First-principles data

Within DFT (r2SCAN), Sc4N (C2/c, no. 15) is found to have a ⟨V_Bader⟩(Sc) of 20.8 Å^3 and a ⟨V_Bader⟩(N) of 15.9 Å^3. NbV2W2 (R-3m) was studied in DFT (r2SCAN), where its ⟨V_Bader⟩(Nb) equals 14.8 Å^3, its ⟨V_Bader⟩(V) equals 11.3 Å^3 and its ⟨V_Bader⟩(W) equals 19.5 Å^3. Sc6C3As (P21/m, no. 11) was studied in DFT (r2SCAN), where its ⟨V_Bader⟩(Sc) equals 11.5 Å^3, its ⟨V_Bader⟩(C) equals 20.1 Å^3 and its ⟨V_Bader⟩(As) equals 29.5 Å^3. CaLaNi4Ge2 (P-6m2) was studied in DFT (r2SCAN), where its ⟨V_Bader⟩(Ca) equals 14.4 Å^3, its ⟨V_Bader⟩(La) equals 22.8 Å^3, its ⟨V_Bader⟩(Ni) equals 16.0 Å^3 and its ⟨V_Bader⟩(Ge) equals 20.3 Å^3. Within DFT (r2SCAN), Ag2RhMg2 (Cmmm, no. 65) is found to have a ⟨V_Bader⟩(Mg) of 5.6 Å^3, a ⟨V_Bader⟩(Rh) of 26.6 Å^3 and a ⟨V_Bader⟩(Ag) of 24.0 Å^3. Within DFT (r2SCAN), Sn2In6Ba (P4/mmm, no. 123) is found to have a ⟨V_Bader⟩(Ba) of 30.2 Å^3, a ⟨V_Bader⟩(In) of 27.6 Å^3 and a ⟨V_Bader⟩(Sn) of 35.1 Å^3. ω-elemental iron was studied in DFT (r2SCAN), where its ⟨V_Bader⟩(Fe) equals 12.3 Å^3. ZrLiKCl6 (P-31c, no. 163) was studied in r2SCAN+rVV10, where its ⟨V_Bader⟩(K) equals 21.6 Å^3, its ⟨V_Bader⟩(Li) equals 3.6 Å^3, its ⟨V_Bader⟩(Zr) equals 11.6 Å^3 and its ⟨V_Bader⟩(Cl) equals 33.9 Å^3. Ta2Ag2O3F6 (P212121, no. 19) was studied in DFT (r2SCAN), where its ⟨V_Bader⟩(Ag) equals 19.3 Å^3, its ⟨V_Bader⟩(Ta) equals 8.9 Å^3, its ⟨V_Bader⟩(O) equals 15.1 Å^3 and its ⟨V_Bader⟩(F) equals 13.6 Å^3. GaPt2La2 (Cmmm, no. 65) was studied in DFT (r2SCAN), where its ⟨V_Bader⟩(La) equals 22.0 Å^3, its ⟨V_Bader⟩(Pt) equals 25.3 Å^3 and its ⟨V_Bader⟩(Ga) equals 26.2 Å^3. Na2Ag2NiCl6 (C2/m) was studied in r2SCAN+U+rVV10, where its ⟨V_Bader⟩(Na) equals 8.7 Å^3, its ⟨V_Bader⟩(Ag) equals 19.3 Å^3, its ⟨V_Bader⟩(Ni) equals 10.5 Å^3 and its ⟨V_Bader⟩(Cl) equals 27.8 Å^3. Within DFT (r2SCAN), OsAgNaCl6 (P-31c, no. 163) is found to have a ⟨V_Bader⟩(Na) of 8.8 Å^3, a ⟨V_Bader⟩(Ag) of 20.3 Å^3, a ⟨V_Bader⟩(Os) of 14.0 Å^3 and a ⟨V_Bader⟩(Cl) of 28.2 Å^3. Within r2SCAN+rVV10, C5H4Cl2Cu3N3 (P21/m) is found to have a ⟨V_Bader⟩(Cu) of 13.4 Å^3, a ⟨V_Bader⟩(C) of 9.7 Å^3, a ⟨V_Bader⟩(N) of 14.0 Å^3, a ⟨V_Bader⟩(H) of 5.7 Å^3 and a ⟨V_Bader⟩(Cl) of 26.2 Å^3. Within DFT (r2SCAN), Nb6InS8 (P-3, no. 147) is found to have a ⟨V_Bader⟩(In) of 27.2 Å^3, a ⟨V_Bader⟩(Nb) of 13.3 Å^3 and a ⟨V_Bader⟩(S) of 21.0 Å^3. Within DFT (r2SCAN), BiNbTi2 (P4/mmm, no. 123) is found to have a ⟨V_Bader⟩(Ti) of 13.2 Å^3, a ⟨V_Bader⟩(Nb) of 21.7 Å^3 and a ⟨V_Bader⟩(Bi) of 27.7 Å^3. Within r2SCAN+U, UCs2Cl7 (C2/c, no. 15) is found to have a ⟨V_Bader⟩(Cs) of 39.1 Å^3, a ⟨V_Bader⟩(U) of 17.1 Å^3 and a ⟨V_Bader⟩(Cl) of 33.2 Å^3.